Simulation summary

r2SCAN run on half-Heusler TmPtSb finished: average QTAIM atomic volume of Tm = 15.4 Å³, average QTAIM atomic volume of Pt = 26.0 Å³, average QTAIM atomic volume of Sb = 27.6 Å³
r2SCAN run on BaCN2 in Pnma finished: electron DOS mass m_de = 0.72 m₀, effective conduction band density of states (300 K) = 1.5e+19 cm⁻³, E_CB2 − E_CB1 = 0.24 eV, effective mass of holes = 1.6 m₀, DOS effective mass m*_DOS (holes) = 4.4 m₀, valence band effective density of states N_v at 300 K = 2.3e+20 cm⁻³
r2SCAN run on Rh3IrZn2 in P4/mmm finished: Rh–Zn nearest-neighbor distance = 2.59 angstrom, Rh–Ir nearest-neighbor distance = 2.68 angstrom
r2SCAN run on Ti8Co2Bi in C2/m finished: magnitude of the Co spin magnetic moment with spin-orbit coupling = 0.39 Bohr magnetons
r2SCAN run on BaIr2Al2 in P4/nmm finished: Drude plasma frequency = 3.68 eV, rms band velocity at the Fermi level = 4.92 ×10⁵ m/s, ρ_0 × λ = 19.5 ×10⁻¹⁶ Ω m², plasma frequency along the direction where it is lowest = 2.64 eV, maximum plasma frequency = 4.10 eV, resistivity × MFP along the best axis = 15.8 ×10⁻¹⁶ Ω m²
r²SCAN+rVV10 run on VTe3 in P2_1/c finished: elastic constant C11 = 39.7 GPa, elastic constant C12 = 16.5 GPa, elastic constant C13 = 21.0 GPa, elastic constant C22 = 76.0 GPa, elastic constant C23 = 24.7 GPa, elastic constant C33 = 71.1 GPa
r²SCAN+rVV10 run on La6PdSe5 in C2/m finished: unscreened Drude plasma frequency ħω_p = 1.82 eV, minimum unscreened plasma energy over polarizations = 1.66 eV, lowest bulk plasmon energy = 2.02 eV, spectral width of the transmission window above the plasmon = 0.00 eV, plasmonic FOM (−Re ε/Im ε) at 633 nm = 0.21, solar energy absorption of an opaque layer = 52 %
r2SCAN run on ScTi2In4 in I4/mmm finished: average QTAIM atomic volume of Sc = 14.0 Å³, average QTAIM atomic volume of Ti = 13.6 Å³, average QTAIM atomic volume of In = 26.8 Å³